First-principles data

SnHf2GeO8 (I-4m2) was studied in RPA@r2SCAN, where its mixing enthalpy with respect to I41/amd HfGeO4 and I41/amd HfSnO4 equals 15.66 meV atom⁻¹.